Calculated properties

r2SCAN meta-GGA predicts that TiCo2Al2 (I4/mmm) has an a of 2.836 Å, a unit-cell parameter c of 16.61 Å, a crystallographic density Dx of 5.463 g/cm3, an average nearest-neighbor distance ⟨dNN⟩ of 2.525 Å and an average nearest-neighbor distance around Ti (CN = 12) of 2.831 Å.